First-principles data

1. 4H-SiC, (Mg_Si + O_C) complex, 4H polytype, charge -1, spin 1/2, on the hexagonal site of C and the quasi-cubic site of Si, about Cs symmetry, nucleus: Si with 4 C at 1.88 to 1.90 Å, 2.72 Å from the atom with the most spin, mean of 2 alike: PBEsol on HSE06 geometries atomic spin population (Voronoi partitioning) 0.051 electrons
2. monoclinic HfO2 in P21/c, Ta on Hf's site next to interstitial N, charge -3, spin 1/2, about C1 symmetry, nucleus: Hf with 7 O at 2.04 to 2.65 Å and 1 N at 2.14 Å, 3.02 Å from the atom with the most spin: r2SCAN on HSE06 geometries atomic spin population (Voronoi partitioning) 0.045 electrons